| Crystal | System | Functional | Remark | Baseline mean ICOHP per surviving Ti–O back bond, prior to modification, surface Ti that goes on to bond 1 added F [eV] | Mean ICOHP of the intact Ti–O back bonds after modification, for surface Ti bonded to 1 added F [eV] |
|---|---|---|---|---|---|
| HF-covered tetragonal SrTiO3(001), TiO2-terminated, at 0.8 HF per nm², starting from the bare surface | 1.21 nm² supercell | r²SCAN+rVV10 | from a provisional projection | -4.84 | -3.85 |